Simulation summary

r²SCAN run on TiMn4Mo in F-43m finished: crystal density = 8.223 g/cm3, ⟨d_NN⟩ = 2.469 angstrom, lattice parameter along the a axis = 6.647 angstrom, average of the 6 shortest interatomic distances from the Mn site = 2.350 angstrom
HSE run on CaSrSc4O8 in P-31m finished: crystal density = 3.151 g/cm3, ⟨d_NN⟩ = 2.062 angstrom, lattice parameter along the a axis = 5.746 angstrom, c-axis lattice parameter = 8.027 angstrom, average of the 12 shortest interatomic distances from the Ca site = 3.153 angstrom
r²SCAN run on SnSi5 in P2/c finished: crystal density = 3.225 g/cm3, ⟨d_NN⟩ = 2.399 angstrom, lattice parameter along the a axis = 5.627 angstrom, unit-cell edge length b = 5.628 angstrom, c-axis lattice parameter = 8.880 angstrom, β angle of the conventional unit cell = 108.4 °
r2SCAN+D3(BJ) run on SnZr2Se3Te2S in Cm finished: crystal density = 5.452 g/cm3, ⟨d_NN⟩ = 2.685 angstrom, lattice parameter along the a axis = 14.49 angstrom, unit-cell edge length b = 3.823 angstrom, c-axis lattice parameter = 9.491 angstrom, β angle of the conventional unit cell = 107.0 °
rVV10 run on VMo3Se5Te3 in P3m1 finished: crystal density = 6.690 g/cm3, ⟨d_NN⟩ = 2.618 angstrom, lattice parameter along the a axis = 3.461 angstrom, c-axis lattice parameter = 26.70 angstrom, average of the 6 shortest interatomic distances from the Mo site = 2.657 angstrom
HSE run on CsLiCdSe2 in P2/m finished: crystal density = 4.656 g/cm3, ⟨d_NN⟩ = 2.881 angstrom
r²SCAN run on Mn5Mo2 in I4/mmm (remark: doubtful) finished: crystal density = 7.598 g/cm3, ⟨d_NN⟩ = 2.632 angstrom, lattice parameter along the a axis = 3.129 angstrom, c-axis lattice parameter = 20.83 angstrom, mean distance between the Mn site and its first-shell neighbors = 2.763 angstrom
GGA-PBEsol run on TbInS2 in R-3m finished: crystal density = 5.725 g/cm3, ⟨d_NN⟩ = 2.827 angstrom, lattice parameter along the a axis = 3.925 angstrom, c-axis lattice parameter = 22.04 angstrom, average of the 6 shortest interatomic distances from the In site = 3.129 angstrom
GGA-PBEsol run on Co2AlCu in P4mm finished: crystal density = 7.618 g/cm3, ⟨d_NN⟩ = 2.426 angstrom, lattice parameter along the a axis = 2.703 angstrom, c-axis lattice parameter = 6.215 angstrom, average of the 12 shortest interatomic distances from the Al site = 2.564 angstrom
rev-vdW-DF2 run on Zr3VS3Se5 in P3m1 finished: crystal density = 4.966 g/cm3, ⟨d_NN⟩ = 2.614 angstrom, lattice parameter along the a axis = 3.564 angstrom, c-axis lattice parameter = 24.79 angstrom, average of the 6 shortest interatomic distances from the Zr site = 2.667 angstrom
r²SCAN run on MgHg3S2Se2 in R3m finished: crystal density = 6.529 g/cm3, ⟨d_NN⟩ = 2.563 angstrom, lattice parameter along the a axis = 4.252 angstrom, c-axis lattice parameter = 41.33 angstrom, average of the 4 shortest interatomic distances from the Hg site = 2.617 angstrom
r²SCAN run on MgAu2CoC in P4/mmm finished: crystal density = 11.24 g/cm3, ⟨d_NN⟩ = 2.208 angstrom, lattice parameter along the a axis = 4.374 angstrom, c-axis lattice parameter = 3.777 angstrom, average of the 2 shortest interatomic distances from the Au site = 2.187 angstrom
r²SCAN run on Sc3Au5 in P4/mmm finished: crystal density = 12.46 g/cm3, ⟨d_NN⟩ = 2.872 angstrom, lattice parameter along the a axis = 3.525 angstrom, c-axis lattice parameter = 12.01 angstrom, mean distance between the Sc site and its first-shell neighbors = 3.060 angstrom
r²SCAN run on Pd2Cu3 in I4/mmm finished: crystal density = 10.37 g/cm3, ⟨d_NN⟩ = 2.538 angstrom, lattice parameter along the a axis = 2.986 angstrom, c-axis lattice parameter = 14.49 angstrom, average of the 14 shortest interatomic distances from the Pd site = 2.742 angstrom
GGA-PBEsol run on Mn8O in Fm-3m (remark: doubtful) finished: crystal density = 8.305 g/cm3, ⟨d_NN⟩ = 2.038 angstrom, lattice parameter along the a axis = 7.142 angstrom, average of the 6 shortest interatomic distances from the O site = 1.899 angstrom
GGA-PBEsol run on Y4Ni3Pt in P4/mmm finished: crystal density = 7.906 g/cm3, ⟨d_NN⟩ = 2.909 angstrom, lattice parameter along the a axis = 4.753 angstrom, c-axis lattice parameter = 6.758 angstrom, average of the 8 shortest interatomic distances from the Ni site = 2.911 angstrom
r2SCAN+rVV10 run on MgCu5O6 in P4mm, at 3 GPa finished: crystal density = 5.536 g/cm3, ⟨d_NN⟩ = 1.925 angstrom, average of the 4 shortest interatomic distances from the Cu site = 1.925 angstrom
r²SCAN run on Rb2MgMnF6 in Fm-3m, spins alternating (001) planes finished: crystal density = 4.270 g/cm3, ⟨d_NN⟩ = 2.202 angstrom
GGA-PBEsol run on W2Ir3Ni3 in P-6m2 finished: crystal density = 17.70 g/cm3, ⟨d_NN⟩ = 2.610 angstrom, lattice parameter along the a axis = 5.360 angstrom, c-axis lattice parameter = 4.224 angstrom, average of the 12 shortest interatomic distances from the Ni site = 2.646 angstrom
GGA-PBEsol run on Mn2FeAl5 in Amm2 finished: crystal density = 4.720 g/cm3, ⟨d_NN⟩ = 2.586 angstrom, lattice parameter along the a axis = 5.320 angstrom, unit-cell edge length b = 5.321 angstrom, c-axis lattice parameter = 14.95 angstrom, average of the 12 shortest interatomic distances from the Fe site = 2.655 angstrom
r²SCAN run on Ir2Ni4Al2C in P4/mmm finished: crystal density = 10.81 g/cm3, ⟨d_NN⟩ = 2.183 angstrom, lattice parameter along the a axis = 3.733 angstrom, c-axis lattice parameter = 7.556 angstrom, average of the 12 shortest interatomic distances from the Al site = 2.653 angstrom
r²SCAN run on Au8Zn2Sn in C2/m finished: crystal density = 15.68 g/cm3, ⟨d_NN⟩ = 2.705 angstrom, β angle of the conventional unit cell = 105.8 °, average of the 12 shortest interatomic distances from the Sn site = 3.036 angstrom
r²SCAN run on Ag8SbP2 in C2/m finished: crystal density = 8.356 g/cm3, ⟨d_NN⟩ = 2.583 angstrom, lattice parameter along the a axis = 7.922 angstrom, unit-cell edge length b = 11.33 angstrom, c-axis lattice parameter = 4.672 angstrom, β angle of the conventional unit cell = 97.38 °
HSE run on MgCdZn4Te6 in Cm finished: crystal density = 5.229 g/cm3, ⟨d_NN⟩ = 2.689 angstrom, lattice parameter along the a axis = 7.667 angstrom, unit-cell edge length b = 13.29 angstrom, c-axis lattice parameter = 7.255 angstrom, β angle of the conventional unit cell = 90.02 °